Calculated properties

MACE-MPA-0 (machine-learned potential) run on NiP3Si2(100) surface (space group Imm2), 5.2 Å film finished: surface energy = 0.81 J/m²
r²SCAN run on scandium iridium telluride Sc6IrTe2 (space group P31m) finished: length of lattice vector a = 7.747 Å, c = 3.831 Å